- OH-terminated amorphous InGaZnO4 (6.9 OH nm⁻²), O atom (bonded to O, and to O of the surface) of intact adsorbed O3, θ = 0.86 nm⁻²: HSE06 ΔSCF on r2SCAN+rVV10 geometries (remark: not checked against measurements; one small patch, and a learned potential made the glass; the surface is metastable, as it has a lower form; a bond of the surface opens; less sure, as electrons probably drifted into a level that the hole pulls down) O 1s CLS vs. O-bonded O in gas-phase O3 -2.30 eV
- α-cristobalite SiO2(101) with 4.9 single silanols per nm², O atom (in C9H17HfN2O3; bonded to 2 O) of the adsorbed product of the step O-Hf(C5H5)(NMe2)2* + O3 → O-Hf(C5H5)(NMe2)(NMeCH2-OOOH)* (earlier: HfCp(NMe2)3 binds at O-H and loses NMe2 as HNMe2), coverage 0.61 per nm²: PBEsol ΔSCF on r2SCAN+rVV10 geometries (remark: not checked against measurements; the product may have lower forms; less sure, as electrons probably drifted into a level that the hole pulls down) core-level O 1s binding-energy shift (relative to O bonded to 2 O in gaseous O3) -6.50 eV